We ran rev-vdW-DF2 on Ni(iPr-dad) adsorbed on Al-terminated NiAl(100) (iPr-dad: 1,4-diisopropyl-1,4-diazabutadiene) and found that its d_min(Ni–Al), adsorbate Ni to surface Al is 2.32 Å, its shortest Ni_ads–Ni_surf distance is 2.76 Å, its d_min(N–Al), adsorbate N to surface Al is 1.95 Å, its d_min(C–Al), adsorbate C to surface Al is 2.23 Å, its longest C-C bond length in the adsorbate is 1.53 Å and its longest C–N bond in the adsorbed species is 1.50 Å.